Compound, System, Method, Remark, Shortest bond length Al-O [Å], Longest bond length Al-O [Å], Bond length Al-O (to the adsorbate) [Å]
amorphous Al₂O₃ with 7.2 OH groups/nm², "surface Al atom (bonded to 5 O, and to O of the adsorbate; 1.9 Å below the adsorbate-free surface's top heavy atom) beside intact adsorbed SiPh(OMe)3, adsorption density 0.45 nm⁻²", r²SCAN+rVV10, "one small patch, and a learned potential made the glass; the surface is metastable, as it has a lower form", 1.82, 2.17, 2.03